Computed values

r²SCAN gives an In atom (bonded to 7 O; 3.68 Å from the defect) at an O vacancy (charge +2; the missing O was bonded to 3 In; nearest metals In at 2.2 Å, In at 2.6 Å, In at 2.7 Å, In at 3.4 Å and In at 3.7 Å) in amorphous In2O3 (remark: such values missed their lab check, which had only other elements; a learned potential made the glass; includes a lasting rearrangement of the glass) a C_Q (e²qQ/h) of ¹¹⁵In of 38 MHz and a quadrupole asymmetry parameter η of 0.80.
LAK on r2SCAN geometries predicts that an In atom (bonded to 5 O at 2.10 to 2.26 Å) in a-In–Ga–Zn–O with cation ratio In:Ga:Zn = 1:1:4 (pristine, quenched model 4) (remark: such values missed their lab check, which had only other elements; a learned potential made the glass) has a C_Q (e²qQ/h) of ¹¹⁵In of -175 MHz.
r²SCAN gives an In atom (bonded to 5 O; 3.51 Å from the defect) at an O vacancy (charge 0; the missing O was bonded to 1 In and 3 Zn; nearest metals Zn at 1.5 Å, Zn at 1.7 Å, Zn at 1.7 Å, Zn at 2.7 Å and In at 3.0 Å) in amorphous indium zinc oxide with an atomic In:Zn ratio of 1:1 (remark: such values missed their lab check, which had only other elements; a learned potential made the glass; it may ionize in a larger cell; includes a lasting rearrangement of the glass) a C_Q (e²qQ/h) of ¹¹⁵In of 182 MHz and a quadrupole asymmetry parameter η of 0.77.
r²SCAN predicts that an In atom (bonded to 5 O; 3.87 Å from the defect) at interstitial H (charge -1; as a hydroxyl; nearest metals Zn at 2.4 Å, Ga at 2.5 Å, In at 2.6 Å, In at 2.7 Å and Zn at 3.0 Å) in amorphous InGaZnO4 generated with a cooling rate of 3 K/ps (remark: such values missed their lab check, which had only other elements; a learned potential made the glass; it may ionize in a larger cell; metals trap two of the electrons, and in HSE06 such forms are almost never as stable as charge +1; includes a lasting rearrangement of the glass) has a C_Q (e²qQ/h) of ¹¹⁵In of 312 MHz and a quadrupole asymmetry parameter η of 0.72.